r²SCAN molecular dynamics gives the recoil ejection of SiF from the surface of Si(100)-(2×1):H surface (one H per dimer atom) after substitution of F for H at 5.1 sites/nm² (kick along the outward normal to the group SiF as a whole, which has 3 Si-Si bonds to the surface and whose Si lies 1.52 Å below the highest atom, 1.18 nm² cell at 0 K, one trajectory after a recoil of 8.61 eV) an Ek of SiF normal to the surface (t = 8.8 fs) of 7.66 eV, an Ek of SiF normal to the surface (t = 19.3 fs) of 5.40 eV, an Ek of SiF normal to the surface (t = 29.8 fs) of 3.62 eV, an Ek of SiF normal to the surface (t = 44.8 fs) of 2.60 eV, an Ek of SiF normal to the surface (t = 61.3 fs) of 2.07 eV and an Ek of SiF normal to the surface (t = 79.3 fs) of 1.54 eV.